Simulation summary

* ZnRb6Br8 (R-3): r2SCAN + spin-orbit coupling valence-band spin splitting 0.00 meV, k-linear spin-splitting coefficient of the valence band 0.00 eV Å, conduction-band spin splitting Δ_c 0.00 meV, conduction-band spin-splitting coefficient α 0.00 eV Å
* ThNiSn (F-43m): DFT (r2SCAN) computed direct band gap 0.53 eV, computed electronic band gap E_g with SOC included 0.15 eV